{"formula": "all-amorphous Al2O3-on-InGa3Zn2O8 stack", "case": "Al atom (bonded to 4 O at 1.76 to 1.88 Å and 1 N at 1.98 Å; bonded to the added N; 3.2 Å into the amorphous Al2O3 from the interface) at an O vacancy with added N (charge +5; 5.0 Å into the amorphous Al2O3 from the interface) in a stack", "xc": "PBEsol ΔSCF on HSE06 geometries", "remark": "atoms' shifts narrowly missed their lab check; one small model of the interface; includes a wider rearrangement of the stack; atoms move off their sites; the frozen core made Al's shifts 12% off in test molecules", "Al 2p chemical shift from the average binding energy in the bulk-like region of the amorphous Al2O3 in the absence of the defect [eV]": 1.20, "initial-state contribution to the Al 2p core-level shift relative to the mean line position inside defect-free amorphous Al2O3 [eV]": 1.30, "Al 2p binding energy shift arising from final-state effects, relative to the average line inside the amorphous Al2O3 in the absence of the defect [eV]": -0.10}